Simulation summary

formula & space group & functional & result \\
\hline
Hf$_{6}$Zr$_{2}$Fe & P$\bar{6}$2m, hexagonal & r²SCAN + spin-orbit coupling & orbital moments (spins along [120], Fe) 0.038 μB; orbital moments (spins along c, Fe) 0.028 μB \\
ZnIn$_{2}$Ga$_{3}$ & Cm, monoclinic & r²SCAN & resistivity times mean free path along worst axis 13.9 ×10⁻¹⁶ Ω m² \\
La$_{2}$BiF$_{11}$ & Ibam, orthorhombic & r²SCAN & electron effective mass 1.20 electron masses \\
ScZnAlGe$_{2}$ & P3m1, trigonal & r²SCAN & colour CIELAB (L*) 74; colour CIELAB (a*) 4; colour CIELAB (b*) -8; colour CIELAB (C*) 8 \\